Simulation summary

At the DFT-r2SCAN level, Bi2GeTeO8 (P2/c, no. 13) shows a theoretical density of 7.54 g/cc, a formation energy ΔEcp relative to the most competing phases of 90 meV per atom and a cohesive energy of 4.10 eV/atom.
According to r2SCAN+D4, Li4C24O15N4H24Te (P1, no. 1) has a theoretical density of 1.78 g/cc and a formation energy ΔEcp relative to the most competing phases of 251 meV per atom.
According to r2SCAN+rVV10, CsCu3S4 (I-42m, no. 121) has a theoretical density of 4.40 g/cc and a cohesive energy of 3.59 eV/atom.
According to DFT-r2SCAN, Zr4InC2 (P63/mmc, no. 194) has a theoretical density of 6.66 g/cc, a formation energy ΔEcp relative to the most competing phases of 18 meV per atom, a cohesive energy of 6.55 eV/atom and a density of states at the Fermi level of 0.33 per eV per atom.
At the r2SCAN+rVV10 level, NiPdTe (P4/nmm, no. 129) shows a theoretical density of 9.73 g/cc, a formation energy ΔEcp relative to the most competing phases of 83 meV per atom, a cohesive energy of 4.13 eV/atom and a density of states at the Fermi level of 0.71 per eV per atom.
At the DFT-r2SCAN level, Ba7Ca(O2)8 (I4/mmm) shows a theoretical density of 5.41 g/cc, a formation energy ΔEcp relative to the most competing phases of 37 meV per atom and a cohesive energy of 4.63 eV/atom.
According to DFT-r2SCAN, Ni4P3 (P4/mmm, no. 123) has a theoretical density of 5.63 g/cc, a cohesive energy of 4.57 eV/atom and a density of states at the Fermi level of 0.631 per eV per atom.
At the DFT-r2SCAN level, CuBS2 (P21, no. 4) shows a theoretical density of 4.08 g/cc, a formation energy ΔEcp relative to the most competing phases of 21 meV per atom and a cohesive energy of 4.42 eV/atom.
According to DFT-r2SCAN, Li3TaO4 (I-43m, no. 217) has a theoretical density of 5.94 g/cc, a formation energy ΔEcp relative to the most competing phases of -25 meV per atom and a cohesive energy of 5.70 eV/atom.
According to DFT-r2SCAN, Mg5Pt6Hg (P4/mmm) has a theoretical density of 13.09 g/cc, a formation energy ΔEcp relative to the most competing phases of 30 meV per atom, a cohesive energy of 4.36 eV/atom and a density of states at the Fermi level of 0.21 per eV per atom.
At the DFT-r2SCAN level, YNiSi (P63/mmc, no. 194) shows a theoretical density of 5.36 g/cc, a cohesive energy of 5.30 eV/atom and a density of states at the Fermi level of 0.861 per eV per atom.
As measured, SiC (moissanite (hexagonal), P63mc) has a density of 3.2 g/cm³. As measured, SiC (β, F-43m) has a cohesive energy of 300 kcal/mol. At the DFT-r2SCAN level, SiC (P63) shows a theoretical density of 3.18 g/cc, a formation energy ΔEcp relative to the most competing phases of 38 meV per atom and a cohesive energy of 6.40 eV/atom.
According to DFT-r2SCAN, MgGa2N2 (P63/mmc, no. 194) has a theoretical density of 5.49 g/cc, a formation energy ΔEcp relative to the most competing phases of -9 meV per atom and a cohesive energy of 4.06 eV/atom.
At the r2SCAN+rVV10 level, NiPdBe (P4/nmm, no. 129) shows a theoretical density of 8.96 g/cc, a formation energy ΔEcp relative to the most competing phases of 67 meV per atom, a cohesive energy of 4.75 eV/atom and a density of states at the Fermi level of 0.49 per eV per atom.
At the DFT-r2SCAN level, Ta4BC3 (Cmcm) shows a theoretical density of 14.31 g/cc, a formation energy ΔEcp relative to the most competing phases of 9 meV per atom, a cohesive energy of 8.34 eV/atom and a density of states at the Fermi level of 0.26 per eV per atom.
According to DFT-r2SCAN, RbGd2H2S2 (P63/mmc, no. 194) has a theoretical density of 5.25 g/cc, a formation energy ΔEcp relative to the most competing phases of 34 meV per atom, a cohesive energy of 4.26 eV/atom and a density of states at the Fermi level of 0.29 per eV per atom.
At the DFT-r2SCAN level, Hf11Ge2N10 (R-3m, no. 166) shows a theoretical density of 12.94 g/cc, a cohesive energy of 7.13 eV/atom and a density of states at the Fermi level of 0.133 per eV per atom.
According to DFT-r2SCAN, Ag8InAl6MoF32 (P-1, no. 2) has a theoretical density of 5.15 g/cc, a formation energy ΔEcp relative to the most competing phases of 63 meV per atom and a cohesive energy of 4.44 eV/atom.
At the DFT-r2SCAN level, La4IrCu2Si3HI (R3m, no. 160) shows a theoretical density of 6.73 g/cc, a formation energy ΔEcp relative to the most competing phases of 50 meV per atom, a cohesive energy of 4.89 eV/atom and a density of states at the Fermi level of 0.43 per eV per atom.
At the DFT-PBEsol level, BaLaAlTiO6 (P4bm, no. 100) shows a theoretical density of 6.35 g/cc and a formation energy ΔEcp relative to the most competing phases of 27 meV per atom.
According to DFT-r2SCAN, NaGdGe38Se8S32 (P1, no. 1) has a theoretical density of 4.19 g/cc, a formation energy ΔEcp relative to the most competing phases of 70 meV per atom and a cohesive energy of 3.65 eV/atom.
At the DFT-r2SCAN level, Co3SeS5 (P21, no. 4) shows a theoretical density of 5.27 g/cc, a formation energy ΔEcp relative to the most competing phases of 17 meV per atom, a cohesive energy of 3.92 eV/atom and a density of states at the Fermi level of 0.28 per eV per atom.
According to r2SCAN+D4, GaTa52Se27 (P1, no. 1) has a theoretical density of 11.82 g/cc, a formation energy ΔEcp relative to the most competing phases of 57 meV per atom and a density of states at the Fermi level of 0.59 per eV per atom.
At the r2SCAN+rVV10 level, Sn4TeSe3 (P213) shows a theoretical density of 5.96 g/cc, a formation energy ΔEcp relative to the most competing phases of 34 meV per atom and a cohesive energy of 3.45 eV/atom.
According to DFT-r2SCAN, Ag17Bi (C2/m, no. 12) has a theoretical density of 10.33 g/cc, a cohesive energy of 2.81 eV/atom and a density of states at the Fermi level of 0.26 per eV per atom.
According to DFT-PBEsol, TaNiPd4Au4 (Cmmm, no. 65) has a theoretical density of 15.75 g/cc, a formation energy ΔEcp relative to the most competing phases of 2 meV per atom and a density of states at the Fermi level of 0.43 per eV per atom.
At the r2SCAN+rVV10 level, Sn3Se4S (C2/m, no. 12) shows a theoretical density of 4.50 g/cc, a formation energy ΔEcp relative to the most competing phases of 71 meV per atom, a cohesive energy of 3.40 eV/atom and a density of states at the Fermi level of 0.30 per eV per atom.
According to DFT-r2SCAN, Zr3Sn2N2 (R-3m) has a theoretical density of 7.61 g/cc, a cohesive energy of 5.92 eV/atom and a density of states at the Fermi level of 0.214 per eV per atom.
According to r2SCAN+rVV10, Rb2MgSb4O12 (R-3, no. 148) has a theoretical density of 5.50 g/cc, a formation energy ΔEcp relative to the most competing phases of 41 meV per atom and a cohesive energy of 4.44 eV/atom.
According to r2SCAN+rVV10, TlInP2 (I-42d, no. 122) has a theoretical density of 6.01 g/cc, a formation energy ΔEcp relative to the most competing phases of 107 meV per atom and a cohesive energy of 3.11 eV/atom.
According to DFT-r2SCAN, Sc3Ru4Al12 (P63/mmc, no. 194) has a theoretical density of 4.74 g/cc, a formation energy ΔEcp relative to the most competing phases of 13 meV per atom, a cohesive energy of 4.91 eV/atom and a density of states at the Fermi level of 0.44 per eV per atom.
According to DFT-r2SCAN, TaVN (P4/nmm) has a theoretical density of 11.81 g/cc, a formation energy ΔEcp relative to the most competing phases of 62 meV per atom, a cohesive energy of 6.81 eV/atom and a density of states at the Fermi level of 0.42 per eV per atom.